First-principles data

When chalcopyrite magnesium silicon phosphide is calculated with Boltzmann equation in r2SCAN+rVV10, the fraction of the phonon thermal conductivity carried by interband tunneling at 300 K (r2SCAN BTE) is 0.97 %, the lattice thermal conductivity anisotropy ratio κ$_{max}$/κ$_{min}$ at 300 K (BTE, r2SCAN) is 1.05, the lowest directional κ$_{L}$ at 300 K (r2SCAN, phonon BTE) is 24.68 W m-1 K-1, the mean fractional phonon linewidth at T = 300 K from r²SCAN Boltzmann transport calculations is 0.59 % and the mean phonon thermal conductivity κ$_{ph}$ at 300 K calculated using r2SCAN with van der Waals corrections is 25.5 W m-1 K-1.